First-principles data

## hydroxyl-covered monoclinic HfO₂(1̄11) with OH densities of 2.3 nm⁻² (terminal) and 2.3 nm⁻² (bridging), C atom (bonded to H, 2 C and Ru; one of 9 alike) of intact adsorbed RuCp2, adsorption density 0.76 nm⁻²
r2SCAN ΔSCF on r2SCAN+rVV10 geometries results
remark: its lab check passed, but had no case like this
C 1s XPS peak position on a binding-energy scale zeroed at the adsorbate-free surface's vacuum level and calibrated with one measured line: 289.61 eV

## SiO₂(101) (α-cristobalite, single SiOH: 4.9 nm⁻²), C atom (in C9H23HfN3; bonded to 3 H and N; C-N 1.45 Å; one of 2 alike) of the adsorbed product of the step O-Hf(NEtMe)3* + H → O-Hf(NEtMe)2(NMeCHMe)* + H2 (earlier: Hf(NEtMe)4 binds at O-H and loses NEtMe as HNEtMe), adsorption density 0.61 nm⁻²
HSE06 ΔSCF on r2SCAN+rVV10 geometries results
remark: its lab check passed, but had no case like this; the product may have lower forms
C 1s XPS peak position on a binding-energy scale zeroed at the adsorbate-free surface's vacuum level and calibrated with one measured line: 290.61 eV

## hydroxylated alpha-phase Al₂O₃ (0001) with 15.3 × 10¹⁴ bridging OH groups per cm², C atom (in C10H14IrO4; bonded to O and 2 C; C-O 1.25 Å, C-C 1.42 to 1.51 Å; one of 2 alike) of the adsorbed product of the step O-H* + Ir(acac)3 → O-Ir(acac)2* + Hacac, adsorption density 0.73 nm⁻²
PBEsol ΔSCF on r2SCAN+rVV10 geometries results
remark: its lab check passed, but had no case like this; the product may have lower forms
C 1s XPS peak position on a binding-energy scale zeroed at the adsorbate-free surface's vacuum level and calibrated with one measured line: 290.37 eV

## clean CoSi₂(111) surface with Si–Co–Si trilayer termination, C atom (bonded to H and 2 C, and to Co of the surface; one of 2 alike) of intact adsorbed CpH, adsorption density 0.91 nm⁻²
PBEsol ΔSCF on r2SCAN+rVV10 geometries results
remark: its lab check passed, but had no case like this
C 1s XPS peak position on a Fermi-referenced binding-energy scale calibrated with one measured line: 284.15 eV

## pristine Mo(110), C atom (in CH3; bonded to 3 H, and to 3 Mo of the surface) of the adsorbed product of the step OMe* → O* + CH3* (earlier: OMe is adsorbed alone), adsorption density 0.89 nm⁻²
RPBE ΔSCF on r2SCAN+rVV10 geometries results
remark: the product may have lower forms
C 1s XPS peak position on a Fermi-referenced binding-energy scale calibrated with one measured line: 284.18 eV

## F/Si(100)-(2×1) (1 ML, one F per dimer atom), C atom (in C7H5CoO2; bonded to H, 2 C and Co; one of 5 alike) of reacted CoCp(CO)2 (inserted into a surface Si-Si bond), adsorption density 0.85 nm⁻²
PBEsol ΔSCF on r2SCAN+rVV10 geometries results
remark: its lab check passed, but had no case like this; other products may be lower
C 1s XPS peak position on a binding-energy scale zeroed at the adsorbate-free surface's vacuum level and calibrated with one measured line: 290.54 eV

## pristine Ir(111), C atom (bonded to H, O and 2 C) of intact adsorbed iPrOH, adsorption density 0.98 nm⁻²
RPBE ΔSCF on r2SCAN+rVV10 geometries results
C 1s XPS peak position on a Fermi-referenced binding-energy scale calibrated with one measured line: 285.97 eV

## clean TiN(100) surface, C atom (bonded to 2 H and 2 C; one of 4 alike) of intact adsorbed HexSH, adsorption density 0.86 nm⁻²
r2SCAN ΔSCF on r2SCAN+rVV10 geometries results
remark: its lab check passed, but had no case like this; the hole is probably overscreened in this small cell
C 1s XPS peak position on a Fermi-referenced binding-energy scale calibrated with one measured line: 286.37 eV

## clean RuAl(110) surface, C atom (bonded to 3 H and C) of intact adsorbed Pt(MeCp)Me3, adsorption density 1.00 nm⁻²
RPBE ΔSCF on r2SCAN+rVV10 geometries results
remark: its lab check passed, but had no case like this; partly dissociated, with a bond stretched by over 18%; at best metastable, as a reacted form is lower
C 1s XPS peak position on a Fermi-referenced binding-energy scale calibrated with one measured line: 284.69 eV

## clean NiAl(110) surface, C atom (bonded to 3 F and C; one of 2 alike) of intact adsorbed hexafluoroacetylacetone (enol), adsorption density 1.08 nm⁻²
RPBE ΔSCF on r2SCAN+rVV10 geometries results
remark: its lab check passed, but had no case like this
C 1s XPS peak position on a Fermi-referenced binding-energy scale calibrated with one measured line: 291.33 eV

## gaseous trimethoxo(pentamethylcyclopentadienyl)titanium (Ti(C5Me5)(OMe)3), C atom (bonded to 3 H and O; one of 3 alike), in the isolated-molecule limit
PBEsol ΔSCF on r2SCAN+rVV10 geometries results
C 1s binding energy (referenced to the vacuum level, calibrated to one measured line): 291.42 eV
XPS chemical shift of C 1s vs. C bonded to 4 H in CH₄(g): 0.58 eV

## bare NiSi(010), in the setting Pnma, whose b is the shortest axis, C atom (bonded to 3 H and C; one of 2 alike) of intact adsorbed iPrOH, coverage 0.89 per nm²
RPBE ΔSCF on r2SCAN+rVV10 geometries results
remark: its lab check passed, but had no case like this; the thin slab distorts; the surface is metastable, as it has a lower form; the hole is probably overscreened in this small cell
C 1s XPS peak position on a Fermi-referenced binding-energy scale calibrated with one measured line: 285.55 eV

## pristine Cu(111), C atom (bonded to 3 H and Ga) of intact adsorbed GaMe, adsorption density 1.14 nm⁻²
RPBE ΔSCF on r2SCAN+rVV10 geometries results
remark: its lab check passed, but had no case like this; the hole is probably overscreened in this small cell
C 1s XPS peak position on a Fermi-referenced binding-energy scale calibrated with one measured line: 283.96 eV

## pristine W(110), C atom (bonded to H and 2 C, and to W of the surface; C-C 1.43 to 1.47 Å, C-surface W 2.20 Å; one of 3 alike) of intact adsorbed benzene, adsorption density 0.88 nm⁻²
r2SCAN ΔSCF on r2SCAN+rVV10 geometries results
remark: its lab check passed, but had no case like this
C 1s XPS peak position on a Fermi-referenced binding-energy scale calibrated with one measured line: 283.83 eV

## bare Ru(0001), C atom (in C14H17Ru; bonded to H, 2 C and Ru; one of 5 alike) of the adsorbed product of the step Ru(EtCp)2 → C14H17Ru* + H* (Ru(EtCp)2 dissociates at a C-H bond of an ethyl's CH3), coverage 0.99 per nm²
RPBE ΔSCF on r2SCAN+rVV10 geometries results
remark: its lab check passed, but had no case like this; the product may have lower forms; the hole is probably overscreened in this small cell; a charge-transfer final state, so the main line may lie higher
C 1s XPS peak position on a Fermi-referenced binding-energy scale calibrated with one measured line: 285.30 eV

## gaseous tetraisopropoxohafnium (Hf(OiPr)4), C atom (bonded to 3 H and C; one of 8 alike), isolated molecule
PBEsol ΔSCF on r2SCAN+rVV10 geometries results
remark: its lab check passed, but lacked some of these elements
C 1s binding energy (referenced to the vacuum level, calibrated to one measured line): 290.19 eV
XPS chemical shift of C 1s vs. C bonded to 4 H in CH₄(g): -0.65 eV